Simulation summary

- 2H-MoSe2 (P63/mmc) with Ta on 4.17% of the Mo sites (6.7×10²⁰ cm⁻³), bulk layered crystal, periodic array of neutral dopants, at the undoped r2SCAN+rVV10 lattice, no spin-orbit coupling: TASK on r2SCAN+rVV10 geometries (remark: the same calculation in HSE06 missed its lab check) theoretical doped-minus-undoped band gap difference using the host-like band edges -0.040 eV
- GaN (P63mc) with Zn on 2.78% of the Ga sites (1.2×10²¹ cm⁻³), periodic array of neutral dopants, at the undoped r2SCAN lattice, no spin-orbit coupling: LAK on r2SCAN geometries (remark: the same calculation in HSE06 missed its lab check) theoretical doped-minus-undoped band gap difference using the host-like band edges -0.090 eV
- Ti-doped In₂O₃ (Ia-3, 9.5×10²⁰ cm⁻³, 3.12% of In sites substituted), ordered neutral dopants, site CN = 6 (O neighbors), undoped-host lattice (r2SCAN), site sym. 2, w/o SOC: DFT-r2SCAN (remark: the same calculation in HSE06 missed its lab check; another form is close in energy, and other methods may prefer it) theoretical doped-minus-undoped band gap difference using the host-like band edges 0.075 eV
- Bi-doped Ge (Fd-3m, 3.12 at.% substitutional Bi, 1.4×10²¹ cm⁻³), periodic dopants in the neutral charge state, undoped r2SCAN lattice vectors, spin-orbit effects omitted, bottom of the conduction band taken at L: LAK on r2SCAN geometries (remark: the same calculation in HSE06 missed its lab check) theoretical doped-minus-undoped band gap difference using the host-like band edges -0.081 eV
- In-substituted SiGe (F-43m, 3.7% In occupancy on the Ge site, 8.7×10²⁰ cm⁻³), periodically doped ordered alloy, neutral impurities, r2SCAN cell parameters from before doping, excluding SOC: TASK on r2SCAN geometries (remark: the same calculation in HSE06 missed its lab check) theoretical doped-minus-undoped band gap difference using the host-like band edges -0.180 eV
- heavily carbon-doped SiGe (F-43m, 1.5×10²¹ dopant atoms/cm³ on 6.25% of the silicon sites), periodically doped ordered alloy, neutral impurities, r2SCAN cell parameters from before doping, excluding SOC: TASK on r2SCAN geometries (remark: the same calculation in HSE06 missed its lab check; other states lie between the host-like edges) theoretical doped-minus-undoped band gap difference using the host-like band edges 0.008 eV
- Sn-doped 3C-SiC (F-43m, 4.5×10²⁰ cm⁻³, 0.926% of Si sites substituted), periodic dopants in charge state q = 0, undoped lattice parameters from r2SCAN, w/o SOC: DFT-r2SCAN (remark: the same calculation in HSE06 missed its lab check) theoretical doped-minus-undoped band gap difference using the host-like band edges 0.001 eV
- hexagonal ZnO (P63mc) in which Ga substitutes for 2.08% of the Zn (dopant concentration 8.8×10²⁰ cm⁻³), periodic dopants in charge state q = 0, undoped lattice parameters from r2SCAN, w/o SOC: DFT-r2SCAN (remark: the same calculation in HSE06 missed its lab check) theoretical doped-minus-undoped band gap difference using the host-like band edges -0.043 eV
- Zn-substituted GaAs (F-43m, 3.7% Zn occupancy on the Ga site, 8.1×10²⁰ cm⁻³), periodic dopants in charge state q = 0, undoped lattice parameters from r2SCAN, w/o SOC: LAK on r2SCAN geometries (remark: the same calculation in HSE06 missed its lab check) theoretical doped-minus-undoped band gap difference using the host-like band edges -0.046 eV
- tin-doped R3m InGaZnO₄ with a dopant concentration of 3.1×10²¹ cm⁻³ (25% of the gallium sites), crystalline, separate Ga and Zn layers, periodic dopants (q = 0), undoped r2SCAN cell, w/o SOC: DFT-r2SCAN (remark: the same calculation in HSE06 missed its lab check) theoretical doped-minus-undoped band gap difference using the host-like band edges -0.302 eV
- Si (Fd-3m) with Ge on 3.12% of the Si sites (1.5×10²¹ cm⁻³), periodic array of neutral dopants, at the undoped r2SCAN lattice, no spin-orbit coupling: TASK on r2SCAN geometries (remark: the same calculation in HSE06 missed its lab check) theoretical doped-minus-undoped band gap difference using the host-like band edges -0.009 eV
- Ti-substituted SnO₂ (P42/mnm, Sn-site dopant fraction x = 4.17%, N_Ti = 1.1×10²¹ cm⁻³), periodic dopants in charge state q = 0, undoped lattice parameters from r2SCAN, w/o SOC: LAK on r2SCAN geometries (remark: the same calculation in HSE06 missed its lab check) theoretical doped-minus-undoped band gap difference using the host-like band edges 0.097 eV